Simulation summary

## Ca3SiN3 in R-3, #148
DFT (PBEsol) results
Debye temperature derived from elastic moduli: 595.2 K

## Ba5V5O14 in P-3m1, #164
hybrid DFT (HSE06) results
remark: doubtful
maximum spin magnetic moment on a single atom: 2.241 μB

## LiLa2FeO6 in R-3, #148, point defect Sc_Fe, 1 in 4
PBEsol+DMFT results
remark: not the ground state
long-time d-shell moment in the paramagnet (maximum over sites): 2.768 μB
maximum equal-time d-shell moment: 3.053 μB

## trirutile MgTa2O6, point defect Sb_Ta, 1 in 8
DFT (LDA) results
remark: doubtful: it includes the strain energy of another functional's geometry
energy of substitution: 4.98 eV